[r2SCAN meta-GGA] Sn4Ta3Hf6C6 [No. 164]: G = 96.3 GPa, elastic modulus (E) = 240 GPa
[r2SCAN meta-GGA] Sn2Ti10C9 [No. 164]: atomic volume = 12 Å³ per atom
[r2SCAN meta-GGA] Be7Co4Ti3Si (10-14) surface [No. 166]: workfunction = 4.1 eV
[r2SCAN meta-GGA] Ti2MgO3 (0001) surface [No. 166]: γ_surf = 2.2 J/m^2
[RPBE] Sn3Zr2Y3 (0001) surface [No. 193] (remark: on (0001), C next to Zr, H to Y and Zr): RPBE dissociative adsorption energy of CH4 (adjacent fragments) = -0.38 eV
[r2SCAN meta-GGA] In5Te [No. 8]: atomic volume = 29 Å³ per atom
[HSE06 hybrid DFT] Ac3LaO4Te2 [No. 12]: atomic volume = 24 Å³ per atom
[DD-RSH-CAM with spin-orbit coupling] YSr4O4N [No. 87]: calculated energy gap = 3.7 eV
[r²SCAN+rVV10] MgCu2I4 [No. 164]: atomic volume = 30 Å³ per atom
[r2SCAN meta-GGA] hexagonal rhodium monoboride: atomic volume = 10 Å³ per atom
[r2SCAN meta-GGA] Ca2Sr2Ba2CsH5S4 [No. 139]: atomic volume = 24 Å³ per atom
[DD-RSH-CAM with spin-orbit coupling] LiGaGe2N4 [I-4]: calculated DD-RSH-CAM E_g(min. direct) − E_g(fundamental) = 0.00 eV